DFT results

We ran r2SCAN on VW3Hg in P4/nmm, #129 and found that its largest atomic moment is 1.62 μB, its magnetisation is 0.24 T, its size of the spin polarisation at Fermi level is 21 % and its lead of parallel spins over the best other order is 24 meV per magnetic atom.
We ran r2SCAN on the (010) face of HfCu6Zn2Ga4 in Immm, #71 (remark: on the HfZn2Ga2 side of (010), N next to Hf, H to Ga and Hf) and found that its barrier to splitting adsorbed NH3 in r2SCAN is 1.13 eV, its transition-state energy for splitting NH3 in r2SCAN is -0.09 eV and its energy of NH3's fragments side by side in r2SCAN is -0.83 eV.